Calculated properties

r2SCAN run on Al (space group Fm-3m, no. 225), Cu_Al-B_i pair, 108 atoms in the defect-free supercell (remark: not checked against measurements; may not be converged with the k-mesh) finished: binding energy (of the most stable configuration found, positive if they attract) = 0.059 eV
RPBE on r2SCAN+rVV10 geometries run on one Al atom on free-standing graphene with a four-atom hole (one C and its three neighbours) (remark: the same calculation in r2SCAN+rVV10 missed its lab check) finished: binding energy (at its deepest site, against the free atom, positive if bound) = 1.00 eV, energy relative to the free atom (at the transition state for passing through) = -1.23 eV, energy relative to an adatom on the pristine sheet (at its deepest site) = -0.35 eV, energy relative to an adatom on the pristine sheet (at the transition state for passing through) = -0.58 eV
HSE06+rVV10 on r2SCAN+rVV10 geometries run on one Cu atom on free-standing monolayer 1H-WS2 with two neighbouring S vacancies in the upper face (remark: the same calculation in r2SCAN+rVV10 missed its lab check) finished: binding energy (at its deepest site, against the free atom, positive if bound) = 2.89 eV, energy relative to the free atom (at the transition state for passing through) = 1.65 eV, energy relative to an adatom on the pristine sheet (at its deepest site) = -1.93 eV, energy relative to an adatom on the pristine sheet (at the transition state for passing through) = 2.61 eV
r2SCAN run on Cu (space group Fm-3m, no. 225), Ru_Cu-H_i pair, supercell of 108 sites, pair distance 1.69 Å, 3 shared host neighbours, H with 3 neighbouring Cu (remark: not checked against measurements) finished: binding energy (positive if they attract) = 0.089 eV
RPBE on r2SCAN+rVV10 geometries run on InSe monolayer, free-standing, with one top-side Se point vacancy and one Ir atom (remark: the same calculation in r2SCAN+rVV10 missed its lab check) finished: binding energy (at its deepest site, against the free atom, positive if bound) = 6.22 eV, energy relative to the free atom (at the transition state for passing through) = -2.96 eV
r2SCAN+rVV10 run on lone Zr adatom on a suspended h-BN sheet, one layer thick, with a tetravacancy of one N and its three neighbours, its 6 edge atoms replaced by O (remark: this method missed its lab check) finished: binding energy (at its deepest site, against the free atom, positive if bound) = 1.52 eV, energy relative to bulk Zr (at its deepest site) = 4.44 eV, energy relative to an adatom on the pristine sheet (at its deepest site) = -0.50 eV
HSE06+rVV10 on r2SCAN+rVV10 geometries run on single Co adatom on a free-standing pristine 1T-ZrS2 monolayer (remark: the same calculation in r2SCAN+rVV10 missed its lab check) finished: binding energy (at its deepest site, against the free atom, positive if bound) = 3.04 eV, energy relative to the free atom (at the transition state for passing through) = -0.64 eV
HSE06+rVV10 on r2SCAN+rVV10 geometries run on one Ta atom on free-standing monolayer 1H-WSe2 with two neighbouring Se vacancies in the upper face (remark: the same calculation in r2SCAN+rVV10 missed its lab check) finished: binding energy (at its deepest site, against the free atom, positive if bound) = 7.05 eV, energy relative to the free atom (at the transition state for passing through) = -2.05 eV, energy relative to an adatom on the pristine sheet (at its deepest site) = -5.19 eV, energy relative to an adatom on the pristine sheet (at the transition state for passing through) = -0.20 eV